Calculated properties

Formula & Symmetry & System & Functional & Remark & Result \\
\hline
diffusion of the pair of substitutional Mo and a vacancy on Ti sites along the (011) twin boundary in C54 TiSi2 & - & a, b, c in order of increasing length & RPBE & not checked against measurements & migration barrier (along [01-1]) 4.13 eV \\
MoSi$_{2}$ & I4/mmm & interstitial vanadium diffusion & optB86b-vdW on r2SCAN geometries & not checked against measurements & migration barrier (within the (001) plane) 0.75 eV; migration barrier (in all three dimensions) 1.94 eV \\
Al$_{2}$Pt & Fm$\bar{3}$m & rhodium diffusion by exchange with a vacancy, occupying the Al lattice site, associated with a missing Al atom & PBEsol on r2SCAN geometries & not checked against measurements; activation energies built on it missed their lab check & migration barrier (in all three dimensions) 2.10 eV; top of the highest hop in which the guest moves (above the lowest guest-vacancy pair) 2.16 eV \\
ZrSi$_{2}$ & Cmcm & cadmium diffusion by exchange with a vacancy, Si-site substitution with a V_Si partner, c < a < b setting & PBEsol on r2SCAN geometries & not checked against measurements; activation energies built on it missed their lab check & migration barrier (within the (010) plane) 1.12 eV; upper bound on the migration barrier (in all three dimensions) 2.32 eV; top of the highest hop in which the guest moves (above the lowest guest-vacancy pair) 0.72 eV \\
TiC & Fm$\bar{3}$m & iridium diffusion by exchange with a vacancy, occupying the C lattice site, associated with a missing C atom & RPBE on r2SCAN geometries & not checked against measurements; activation energies built on it missed their lab check & migration barrier (in all three dimensions) 2.32 eV; top of the highest hop in which the guest moves (above the lowest guest-vacancy pair) 2.32 eV \\
cubic BAs & F-43m & Ti migration by the interstitial mechanism, path: the lowest for long-range travel, charge 0 & r2SCAN meta-GGA & a doubtful electronic state; not checked against measurements & migration barrier 2.89 eV; migration volume (positive if pressure raises the barrier) 7.4 Å³; slope of the migration barrier with tensile biaxial strain in the (001) plane (minimum over orientations) -134 meV/%; slope of the migration barrier with tensile biaxial strain in the (001) plane (maximum over orientations) -75 meV/%; slope of the migration barrier with tensile strain under uniaxial stress along [110] (minimum over orientations) -173 meV/%; slope of the migration barrier with tensile strain under uniaxial stress along [110] (maximum over orientations) 78 meV/% \\
sinoite (Si$_{2}$N$_{2}$O) & - & interstitial silver diffusion, path: the lowest for long-range travel along one line, charge +1 & r2SCAN meta-GGA & not checked against measurements & migration barrier 0.67 eV; migration volume (positive if pressure raises the barrier) 5.5 Å³; slope of the migration barrier with tensile biaxial strain in the (001) plane -86 meV/%; slope of the migration barrier with tensile strain under uniaxial stress along [100] 7 meV/% \\
V$_{2}$N & P$\bar{3}$1m & iridium diffusion by exchange with a vacancy, occupying the V lattice site, associated with a missing V atom & PBEsol on r2SCAN geometries & not checked against measurements; activation energies built on it missed their lab check & migration barrier (within the (001) plane) 2.79 eV; upper bound on the migration barrier (in all three dimensions) 3.51 eV; top of the highest hop in which the guest moves (above the lowest guest-vacancy pair) 2.26 eV \\